Calculations on a Ga atom (bonded to 5 O; 3.82 Å from the defect) at an O vacancy with one H 3.7 Å away (charge -1; as H on metal; the missing O was bonded to 1 In and 2 Ga; the metals nearest to the vacant site are In at 1.5 Å, In at 2.0 Å, In at 2.4 Å, In at 3.3 Å and Ga at 3.3 Å) in amorphous indium-gallium oxide (1:1 In:Ga) with HSE06 on r2SCAN geometries (remark: such values missed their lab check; a learned potential made the glass; it may ionize in a larger cell; metals trap two of the electrons, and in HSE06 such forms are almost never as stable as charge +1) yield a ⁷¹Ga quadrupole coupling C_Q (eQV_zz/h) of -10.2 MHz.